DFT results

| Compound | Theory | Remark | Result |
|---|---|---|---|
| InGaO3 (0001) (P6_3/mmc)/SrTe (100) (Fm-3m) interface, coincidence cell 2 | r2SCAN+rVV10 | - | work of separation 0.502 J/m²; shortest distance across 2.51 Å; interface dipole 1.48 eV |
| P63/mmc SrCuAs(10-12) on I4/mcm RbN3(112) | r2SCAN+rVV10 with HSE06 band edges | - | valence offset (film less substrate) 3.93 eV; conduction offset (film less substrate) -1.10 eV |
| Pm-3m CuAu3(111) on C2/c SnNb2O6(100) | r2SCAN+rVV10 | this method failed a lab check: work of separation | work of separation 0.700 J/m² |
| vertical arsenene/PtO2 heterostructure of monolayers | r2SCAN+rVV10 with HSE06 band edges | this method failed a lab check: barrier for holes | hole barrier from the lower sheet into the upper -2.28 eV |